LAK with a full core hole on r²SCAN geometries gives a hydroxyl's O at interstitial H (charge +1) in am-In₂O₃ (remark: such values missed their lab check; a learned potential made the glass; some sites aren't minima in HSE06; some sites include a lasting rearrangement of the glass) an O K-edge XAS centroid (528–548 eV, 1 eV broadening, calibrated to the measured ZnO peak, averaged over 29 sites) of 539.17 eV, a spectral centre of mass of the O K-edge absorption (528 to 548 eV, 1 eV smearing, calibrated using the measured peak of ZnO, minimum among 29 sites) of 538.38 eV, an O K-edge XANES centroid energy (max. of 29 sites, range 528–548 eV, broadening 1 eV, calibrated to the expt. ZnO peak) of 539.88 eV, an O K-edge centroid scatter (1σ, 29 sites) of 0.28 eV, a center of gravity of the O K-edge absorption from 528 to 548 eV (mean of the 6 sites coordinated to 2 In, 1 eV broadening, energy scale calibrated to the measured ZnO peak) of 539.10 eV and a center of gravity of the O K-edge absorption from 528 to 548 eV (mean of the 22 sites coordinated to 3 In, 1 eV broadening, energy scale calibrated to the measured ZnO peak) of 539.19 eV.
rev-vdW-DF2 gives the band of the O-H stretch of hydrogen-bonded OH bonded to Si (one mode per cell) at the reacting site after the step O-HfCl3* + tBuOH → O-HfCl2(OtBu)* + HCl (earlier: HfCl4 binds at O-H and loses Cl as HCl) on α-cristobalite SiO₂(101) surface with 4.9 single silanol groups per nm² (1.6 nm² cell) (remark: such values missed their lab check in r2SCAN+rVV10; the product may have lower forms) a harmonic frequency ω of 3200 cm^-1.
HISS gives a regular Si-Si bond with added H and Cl near the interface of nitrided SiO2 on Si(001) (1.2 Å into the Si from interface 1) (remark: one site in one model; not checked against measurements) a ΔEb (positive if bound) vs. free H and Cl atoms, charge 0 in both initial and final states of 4.50 eV, a binding energy (positive if bound) relative to a free H atom and a free Cl atom (Fermi level at the VBM of Si) of 4.50 eV, a binding energy (positive if bound) relative to a free H atom and a free Cl atom (Fermi level at mid-gap of Si) of 4.50 eV and a binding energy (positive if bound) relative to a free H atom and a free Cl atom (Fermi level at the CBM of Si) of 4.50 eV.
optB88-vdW//rev-vdW-DF2 predicts that PH* → H* + P* on Si-terminated Mo₅Si₃(110) (remark: not checked against measurements) has a reaction energy for separately adsorbed reactants and products of -0.67 eV.
PBEsol ΔSCF on r²SCAN+rVV10 geometries gives an F atom (bonded to C) of intact adsorbed CHF3 on bare monoclinic-phase HfO₂ (001) substrate (coverage 0.95 per nm²) (remark: its lab check passed, but had no case like this; the surface is metastable, as it has a lower form; a bond of the surface opens) a F 1s BE (vs. E_vac of the adsorbate-free surface, one-point calibration to experiment) of 695.09 eV.
HSE predicts that a Si vacancy near the interface of HfO2/SiO2 on Si0.75Ge0.25(001) strained to Si (3.1 Å into the Si0.75Ge0.25 from interface 4, the lower (001) face of Si0.75Ge0.25 against SiO2, at a site bonded to 2 Ge + 2 Si) (remark: one site in one model; this method missed its lab check) has a 29Si isotropic hyperfine interaction at the main spin-bearing atom, charge state -1 of -377.7 MHz.
HSE gives a Ge dangling bond (backed by two Ge and one O) with added Cl near the interface of GeO2 on Ge(001) (0.8 Å into the Ge from interface 1) (remark: one site in one model; the site was built around H, so may be tight; a lower structure may be missing; not checked against measurements) a Cl binding energy at fixed charge state q = 0 (free-atom reference, positive = bound) of 2.63 eV, an E_bind (isolated Cl atom reference, EF = E_VBM(Ge), > 0 if bound) of 2.63 eV, a Cl detachment energy to a free atom (electron chemical potential at Ge midgap, positive if bound) of 2.55 eV and a dissociation energy to release a free Cl atom with the Fermi level at the CBM of Ge (positive if bound) of 2.22 eV.
rev-vdW-DF2 gives CH₃CH(CH₃)NCHCH₃ surface species on a NiAl(100) slab with aluminum termination (remark: this method missed its lab check on binding energies) an adsorption Gibbs free energy ΔG_ads(T, p) at T = 200 °C and p = 10 Pa, harmonic approximation of -0.99 eV, an adsorption Gibbs free energy ΔG_ads(T, p) at T = 300 °C and p = 10 Pa, harmonic approximation of -0.70 eV and an adsorption Gibbs free energy ΔG_ads(T, p) at T = 400 °C and p = 10 Pa, harmonic approximation of -0.41 eV.
r²SCAN with a full core hole gives an O atom (neighbours Ga at 1.99 Å (which has 5 O), Ga at 2.00 Å (5 O), In at 2.22 Å (5 O), In at 2.27 Å (6 O)) in low-density a-InGaZnO₄ (ρ = 4.75 g/cm³) (defect-free, quenched sample 5, 1 eV broadening, energy scale calibrated to ZnO's measured peak) (remark: not checked against measurements; a learned potential made the glass) an O K-edge absorption cross section at the 1st of 3 peaks of 1.10 Mb, an O K-edge XANES peak height (absolute cross section, 2nd of 3 peaks) of 0.77 Mb and an O K-edge XAS peak height (absolute cross section, 3rd of 3 peaks) of 0.94 Mb.
r²SCAN+rVV10 gives the band of the antisymmetric Ru-B stretch of B bonded to three Ru (mixed with the antisymmetric stretch of H bonded to B and Ru; the higher in wavenumber of 2 such; one mode per cell) at the reacting site after the step BH3 → BH2* + H* on uncovered (0001) face of ruthenium (1.0 nm² cell) (remark: not checked against measurements; the product may have lower forms) an integrated IR absorption intensity per cell, polarised along the surface normal of 0.0 km/mol.
PBE0-D3(BJ)//ωB97X-D3(BJ) gives gaseous Sc(allyl)3 (name: tris(allyl)scandium) (remark: not checked against measurements) a first vertical ionization energy of 7.26 eV, an adiabatic ionisation potential (AIP) of 7.04 eV, an electron affinity E(optimized neutral) − E(optimized anion) of 0.51 eV and an anion vertical electron detachment energy (VEDE) of 0.65 eV.
r²SCAN on PBEsol geometries gives amorphous Ru60Al15N25 (melt-quenched) (remark: its elements have begun to separate, so it may depend on the cell's size; a learned potential made the glass) an approximate relative weight of Ru states in the projected DOS at EF of 95 %, an approximate relative weight of Al states in the projected DOS at EF of 0.0 % and an approximate relative weight of N states in the projected DOS at EF of 4 %.
HSE06 ΔSCF predicts that an O atom (bonded to 2 Si at 1.61 to 1.65 Å with an angle of 125°; 2.4 Å from the defect's centre; 3.6 Å into the amorphous SiO2 from the interface) at interstitial H (charge -1; 2.0 Å into the amorphous SiO2 from the interface) in a stack of SiO₂-capped Si₀.₅Ge₀.₅(001) pseudomorphically strained to silicon (remark: atoms' shifts narrowly missed their lab check; one small model of the interface; the alloy is an ordered stand-in) has a defect-induced shift in the O 1s binding energy of the same atom of -0.62 eV.
rev-vdW-DF2 predicts that CH₃CH₂O/Ir(111) (methylcyclopentadienyl precoverage 1.9 nm⁻²) (1.61 nm² cell) (remark: this method missed its lab check on clean surfaces) has an E_form (ref. CH₄(g), H₂O(g), H₂(g)) of 1.59 eV.
transition-state theory with Eckart tunneling on r²SCAN-D4//ωB97X-D3(BJ) predicts that the protonolysis reaction MoF₅ + (CH₃)₂NNH₂ → Mo(CH₃N(CH₃)NH)F₄ + HF in the gas phase (remark: the same calculation in ωB97M-V missed its lab check on rates; overstated, as the saddle lies below the reactants) has a log₁₀ of the rate coefficient in cm³ molecule⁻¹ s⁻¹ at 100 °C in the high-pressure limit of -9.5, a log₁₀ of the rate coefficient in cm³ molecule⁻¹ s⁻¹ at 200 °C in the high-pressure limit of -9.4, a log₁₀ of the rate coefficient in cm³ molecule⁻¹ s⁻¹ at 300 °C in the high-pressure limit of -9.7 and a log₁₀ of the rate coefficient in cm³ molecule⁻¹ s⁻¹ at 400 °C in the high-pressure limit of -10.3.
r²SCAN gives the (Hf_Ga + Fe_Ga) complex in β-Ga₂O₃ (C2/m) (in its lowest form at each charge) (remark: not checked against measurements) a (0/+1) defect level above the top of the valence band of 2.60 eV, a pressure coefficient of ε(+1/0) − EV of 15 meV/GPa and a shift per unit pressure of the (+1/0) trap depth measured from the conduction band edge, EC − ET of 30 meV/GPa.
r²SCAN gives an In atom (bonded to 5 O; 2.61 Å from the defect) at interstitial H (charge +1; as a hydroxyl; nearest metals In at 2.6 Å, In at 2.7 Å, In at 2.7 Å, Zn at 2.8 Å and In at 2.9 Å) in a-InZnO (In:Zn = 2:1) (remark: not checked against measurements; a learned potential made the glass; includes a lasting rearrangement of the glass; without the cell's charged background, about 0.2 eV higher per unit of positive charge; with the core hole its sign may differ) an In 1s BE shift (initial state only) vs. mean In BE of the defect-free film of 0.11 eV and a change in the atom's initial-state In 1s binding energy on introducing the defect of -0.04 eV.
DD-PBE0 on HSE06 geometries predicts that the (O_N + C_N) complex in hexagonal BN (at the measured lattice, charge +1, spin 1/2, about Cs symmetry, nucleus: B with 1 N at 1.40 Å, 1 C at 1.49 Å and 1 O at 1.49 Å, 1.49 Å from the atom with the most spin) has a ¹¹B Fermi contact term A_iso of -21.3 MHz, a ¹¹B anisotropic hyperfine constant b (A∥ = a + 2b) of -3.03 MHz, an e²qQ/h for ¹¹B of -3.98 MHz and a N↑ − N↓ in the atom's Voronoi cell of 0.060 electrons.
r²SCAN+rVV10 gives the reaction O-H* + InMe3 → O-InMe2* + CH4 (first ligand exchange) on OH/H₂O-terminated GaN(0001) in a 3:1 ratio over all outermost Ga atoms (1.05 nm² cell) (remark: not checked against measurements; other bonds change too; the polar slab has an unscreened field) an adsorption energy before reaction, E(adsorbed) − E(separated) of -0.97 eV, a net reaction energy including product desorption, from separated reactants to separated products of -2.17 eV, an energy change from separated reactants to products still adsorbed on the surface of -2.38 eV and a desorption energy E_des (gaseous product) of 0.21 eV.
r²SCAN+rVV10 gives 4H-SiC(0001):H (one H per top Si atom) following adsorption of 3.1 HCl per square nanometre (0.98 nm² cell) (remark: a rebuilt layer, which a real surface needn't reach; on the hexagonally stacked one of this polytype's two terraces) a mean net Bader charge before modification, lifted surface C atoms bonded to 2 added H atoms of -2.89 e, a ⟨q_Bader⟩ after modification, lifted surface C bonded to 2 added H of -0.75 e, an average length of the intact C–Si back bonds before surface modification (lifted surface C bonded to 2 added H) of 1.879 Å and a mean interatomic distance r(C–Si) in the modified structure for intact back bonds of outward-displaced surface C coordinated by 2 added H of 1.871 Å.
PBEsol + Kubo-Greenwood gives structurally amorphous Ru₇₂W₁₈N₁₀ (melt-quenched, atoms at rest) (remark: the same calculation in r2SCAN missed its lab check on glasses; a learned potential made the glass) an electrical resistivity in the T → 0 limit of 112 μΩ cm.
HSE06 ΔSCF on r²SCAN+rVV10 geometries predicts that an F atom (in F4W; bonded to W; F-W 1.93 Å; one of 2 alike) of the adsorbed product of the step WF5* → WF4* + F* (earlier: WF6 dissociates at its bond to F) on bare Ge(100), with buckled dimers (p(2×2)) (coverage 0.78 per nm²) (remark: not checked against measurements; the product may have lower forms; less sure, as electrons probably drifted into a level that the hole pulls down) has a F 1s XPS chemical shift referenced to the F atom bonded to W in the free WF₆ molecule of -4.96 eV.
r²SCAN+rVV10//rev-vdW-DF2 gives the surface reaction MoO₂Br₂_ads → MoO₂Br_ads + Br_ads on Mo(110) with 3.6 × 10¹⁴ cm⁻² of preadsorbed C₂H₅ (1.12 nm² cell) (remark: the same calculation in rev-vdW-DF2 missed its lab check on clean surfaces' barriers; the saddle has no imaginary mode on a rigid slab; the layer rearranges into a higher form than its reference, and a lower one may exist) an apparent activation energy relative to the gas-phase reactant of -4.92 eV and an ETS(covered) − ETS(clean), both relative to the gas phase of 0.83 eV.
HSE06 ΔSCF predicts that a Si atom (bonded to 3 O at 1.55 Å; 2.1 Å from the defect's centre; 6.0 Å into the amorphous SiO2 from the interface) at an O vacancy (charge +2; 6.2 Å into the amorphous SiO2 from the interface) in a stack of monoclinic HfO₂(001) slab supported on non-crystalline SiO₂ (remark: atoms' shifts narrowly missed their lab check; one small model of the interface; includes a wider rearrangement of the stack; atoms move off their sites; the frozen core made Si's shifts 12% too large in test molecules; not converged with the cell's size) has a Si 2p XPS peak shift toward higher binding energy from the average position inside the amorphous SiO₂ before the defect is introduced of 2.48 eV.